First-principles data

r2SCAN+rVV10 predicts that the etch step Br2(g) → Br (on 1 As) + Br (on 1 In) (Br2 breaking its Br-Br bond) on clean InAs(110) surface (1.57 nm² supercell) (remark: the saddle may be that of another motion; charges from the smooth valence density) has a q_Bader(reacting In) at the TS of 0.82 e.
r2SCAN+rVV10 gives the reaction O-InCl2* + Sb(SiMe3)3 → O-InCl(Sb(SiMe3)2)* + SiMe3Cl (ligand swap with a co-reactant; following O-H* + InCl3 → O-InCl2* + HCl; the grafted In is bonded to one O and one OH of the surface) on hydroxylated α-cristobalite SiO2(101) with 4.9 single silanols per nm² (surface cell area 1.63 nm²) a q_Bader of the reacting In atom at the TS of 1.41 e, a q_Bader of the reacting Cl atom at the TS of -0.72 e, a q_Bader of the reacting Sb atom at the TS of -0.38 e and a q_Bader of the reacting Si atom at the TS of 2.60 e.
r2SCAN+rVV10 predicts that the reaction C2H5* → H* + C2H4(g) (β-hydride elimination; the group's β H atom goes to a surface Sb atom that is three or more bonds from its site) at two bonded surface atoms (In-C2H5 and bare Sb) on otherwise unpassivated InSb(110) surface (surface cell area 1.80 nm²) has a q_Bader of the reacting In atom at the TS of 0.63 e, a q_Bader of the reacting Sb atom at the TS of -0.19 e and a q_Bader of the reacting H atom at the TS of -0.18 e.